First-principles data

formula; symmetry; theory; magnitude of e²qQ/h at the Hf site [MHz]; position of the highest-frequency peak in the hafnium NQR spectrum [MHz]; V_zz(Pt) [×10²¹ V/m²]; Pt-site field-gradient asymmetry parameter
HfPt2Sr; P4/mmm, tetragonal; DFT-r2SCAN; 1103; 236; -14.2; 0.00